Simulation summary

When potassium sodium gold phosphide (KNa2Au3P2) (R-3m, No. 166) is calculated with DFT-PBEsol, the formation energy is -0.42 eV atom⁻¹.
We ran HSE06+D3(BJ) on tantalum tungsten sulfide (Ta2W3S10) (Cm, No. 8) (remark: doubtful: it includes the strain energy of another functional's geometry) and found that its formation energy is -1.10 eV atom⁻¹.
When Ga2AlTe4 (I-42m) is calculated with DFT-PBEsol, the formation energy is -0.25 eV atom⁻¹.
When SrY4Rh5 (P4/mmm) is calculated with DFT-PBEsol, the formation energy is -0.66 eV atom⁻¹.
We ran AM05 on titanium tungsten aluminum carbide (Ti2W2AlC3) (P63mc, No. 186) (remark: doubtful: it includes the strain energy of another functional's geometry) and found that its formation energy is -0.55 eV atom⁻¹.
When lead zirconium titanium oxide (Pb3ZrTi2O9) (Pm, No. 6) is calculated with DFT (LDA) (remark: doubtful: it includes the strain energy of another functional's geometry), the formation energy is -2.67 eV atom⁻¹.
We ran DFT-HSE06 on Cd2OSe (I-42d) and found that its formation energy is -0.84 eV atom⁻¹.
We ran r2SCAN+rVV10 on cesium titanium telluride (CsTiTe2) (C2/c, No. 15) and found that its formation energy is -1.09 eV atom⁻¹.
When ordered Ti2Ta0.5Nb0.5P (Amm2, No. 38) is calculated with DFT-PBEsol, the formation energy is -0.88 eV atom⁻¹.
We ran DFT-r2SCAN on manganese copper germanide (Mn3Cu4Ge2) (P-62m, No. 189) and found that its formation energy is -0.07 eV atom⁻¹.
We ran MACE-MPA-0 (machine-learned potential) on ordered Ta0.75Nb0.25Co2Al (Pm-3m, No. 221) and found that its formation energy is -0.45 eV atom⁻¹.
We ran MACE-MPA-0 (machine-learned potential) on the Zr-Fe-Ga compound ZrFeGa (P-62m, No. 189) and found that its formation energy is -0.37 eV atom⁻¹.